Crystal	Symmetry	Case	Method	Remark	Result
Co2FeScSb2	Pmn2_1, orthorhombic	-	r²SCAN	-	magnetic moment 0.50 μB/atom
Al3As2Sb	P63mc	(10-10) surface, 10.7 Å film	HLE16	-	electron affinity 4.48 eV
CaC6	R-3m, rhombohedral	(10-10) surface plane, 5.0-Å-thick slab	r²SCAN	-	mean distance to the nearest neighbour 1.539 Å; distance between the film's outermost nuclei 5.506 Å; shortest distance between two atoms 1.288 Å
YRh3P	I4mm	Pt substituting for Rh (12-fold site), 1 in 15	r²SCAN	-	substitution energy -0.35 eV
V6Cr7	R-3m	-	GGA-PBEsol	-	density of states within about 0.4 eV of the Fermi level 1.071 states/eV per atom
In3Ga3As2Sb4	Cm	neutral In-on-Sb antisite (next to 4 In), 36-atom cell, from the pure elements	r²SCAN+D4	doubtful: it includes the strain energy of another functional's geometry	formation energy 1.40 eV
Mn3Nb2Ge	P6_3/mmc, hexagonal	Ta(Nb) center, substituted fraction x = 1/12	r²SCAN	-	substitution energy -0.06 eV
In6AlP7	R3m	Zn substituting for In (site 4 of 6), 5.56% Zn	r²SCAN	-	lattice constant a 4.115 Å; lattice constant c 70.60 Å; mean distance from the doped site to its 4 nearest neighbours 2.387 Å; change in volume per atom -1.307 %
GaMo2C MAX phase	-	Nb(Mo) center, substituted fraction x = 1/16	r²SCAN+SOC	-	density of states within about 0.4 eV of the Fermi level 0.554 states/eV per atom
WNb	P4/nmm, tetragonal	(110) surface plane, 11.2-Å-thick slab	r²SCAN+SOC	-	density of states within about 0.2 eV of the Fermi level 1.117 states/eV per atom
Pd4MoV	P4/mmm, tetragonal	-	r²SCAN	-	density of states within about 0.4 eV of the Fermi level 0.853 states/eV per atom
TaW2Mo	F-43m	-	TM	-	density of states within about 0.4 eV of the Fermi level 0.452 states/eV per atom
BeNaP	P-6m2, hexagonal	-	HSE	-	computed smallest direct gap 2.288 eV
In3Sn	P4/mmm	-	vdW-DF3-opt2	-	density of states within about 0.4 eV of the Fermi level 0.483 states/eV per atom
Co2PtTi	P2_1/m, monoclinic	-	EAM (force field)	-	shear modulus (Hill average) 45.45 GPa; Young's modulus (Hill average) 125.6 GPa; highest zone-centre vibration of the computed cell 303.6 cm⁻¹; Poisson's ratio (Hill average) 0.382; longitudinal speed of sound in a polycrystal 4.609 km/s; transverse speed of sound in a polycrystal 2.015 km/s
AlRu2Sc3	P4/mmm, tetragonal	-	GGA-PBEsol	-	bulk modulus 120 GPa